formula, space group, functional, magnetic moment [μ_B/atom]
K2HgBr4, Fd-3m, r2SCAN+rVV10, 0.00
Cu3OCl4, P2/c, rev-vdW-DF2, 0.00
Ba2Pt2In, C2/c, DFT (r2SCAN), 0.00
Ba4Ir4CdTl, Pmmm, DFT (r2SCAN), 0.00